A Bi atom occupying a S lattice site (Bi<sub>S</sub>) (site 4 of 4) in WTaS<sub>4</sub> (space group R3m) (1 out of 16) was studied in mBEEF (remark: doubtful: it includes the strain energy of another functional's geometry), where its energy of substitution equals 2.24 eV.
Within PET-OMat-S (machine-learned potential), Ni<sub>2</sub>Fe (space group I4/mmm) is found to have a ΔH<sub>f</sub> of -0.05 eV atom⁻¹.